Simulation summary

r2SCAN+D3(BJ) run on BeCa3O4 (space group I-42m) finished: formation energy = -2.89 eV per atom
vdW-DF3-opt1 run on Ba4ZnCd (space group Cmmm) finished: formation energy = -0.21 eV per atom
DFT (PBEsol) run on AuCu4Sb (space group F-43m) finished: formation energy = 0.04 eV per atom
PBEsol+D3(BJ) run on Cs2Na3AgF6 (space group C2) (remark: doubtful: it includes the strain energy of another functional's geometry) finished: formation energy = -2.42 eV per atom
MACE-MPA-0 (machine-learned potential) run on K2GaScO4 (space group P2/m) finished: formation energy = -2.32 eV per atom
r2SCAN meta-GGA run on PbMg2S2Se (space group Cmc21) finished: formation energy = -1.24 eV per atom
MACE-MPA-0 (machine-learned potential) run on K2ScInCl6 (space group R-3) finished: formation energy = -1.94 eV per atom
vdW-DF3-opt2 run on Pb4Se3Te (space group C2/m) finished: formation energy = -0.53 eV per atom
DFT (PBEsol) run on TaCrSiC3 (space group P3m1) finished: formation energy = 0.19 eV per atom
r2SCAN meta-GGA run on WC-type VN (space group P-6m2) finished: formation energy = -1.36 eV per atom; vs measured: VN (fcc, Fm-3m): formation enthalpy -217.1 kJ/mol, or -1.125 eV/atom
DFT (PBEsol) run on Hf3MoAl2 (space group P-3m1) finished: formation energy = -0.32 eV per atom
DFT (PBEsol) run on Ga2AsSb (space group I-42d) finished: formation energy = -0.21 eV per atom
PET-OMAD-S (machine-learned potential) run on Hf2NbMo3 (space group R-3m) finished: formation energy = -0.12 eV per atom
DFT (PBEsol) run on CaSc2AlO (space group P4/mmm) finished: formation energy = -1.40 eV per atom
DFT-LDA run on CsRbPb2Br6 (space group Pmn21) finished: formation energy = -1.55 eV per atom
HSE06 hybrid DFT run on Sc4YN5 (space group I4/m) (remark: doubtful: it includes the strain energy of another functional's geometry) finished: formation energy = -2.04 eV per atom